Q: What does mBEEF give for rhombohedral Cu5Si in R32?
A: The electronic DOS in a window of about ±0.2 eV centered on the Fermi energy is 0.267 states/eV per atom.

Task: estimate the DFT (PBEsol) result for cubic InCd2Ca in Fm-3m (remark: doubtful).
Answer: mean Fermi velocity ⟨v_F⟩ 10.55 10⁵ m/s

Q: What does LDA (VWN) give for hexagonal LiNa2As in P6_3/mmc?
A: The average electron effective mass is 0.08 m_0.

Task: estimate the r2SCAN meta-GGA result for NaGaO2 in R-3m (+3% biaxial strain in the (0001) plane).
Answer: lowest optical phonon frequency at Γ (imaginary shown as negative) 167.2 cm^-1, ε_∞ (isotropic average) 3.412, zero-frequency electronic refractive index (directional average) 1.847 and birefringence Δn (n_e − n_o) -0.213

Q: What does DFT-LDA give for vacancy-ordered double perovskite ZrCs2Br6 (remark: doubtful)?
A: The average electron effective mass is 1.59 m_0.

Task: estimate the rigid-ion Morse (force field) result for BaZnO2 in Cmcm (+1% biaxial strain in the (010) plane).
Answer: strain-induced change in total energy 1.166 meV/atom and direction-averaged in-plane stress σ_ip (positive for tension) 1.192 GPa

Task: estimate the HSE06 hybrid DFT result for Sc2Rh6B in Fm-3m.
Answer: bulk modulus 219 GPa

Q: What does r2SCAN meta-GGA give for orthorhombic Rb3KBr2Cl2F4 in Amm2?
A: The mean atomic volume is 25.1 A^3/atom.

Q: What does SevenNet-0 (machine-learned potential) give for Hf5GeN8 in R-3m?
A: The S-wave velocity of the polycrystalline material is 2.742 km s⁻¹ and the Debye temperature (elastic) is 391.4 K.

Task: estimate the HSE06 hybrid DFT result for orthorhombic SnCuAg in Imm2.
Answer: calculated band-gap energy 0.00 eV

Q: What does r2SCAN meta-GGA give for cubic GaCo2Zn in Fm-3m?
A: The electronic DOS in a window of about ±0.2 eV centered on the Fermi energy is 0.434 states/eV per atom and the mean Fermi velocity ⟨v_F⟩ is 4.768 10⁵ m/s.

Q: What does r²SCAN+SOC give for LaRh2Zn3 in P6/mmm?
A: The formation energy per atom is -0.57 eV per atom.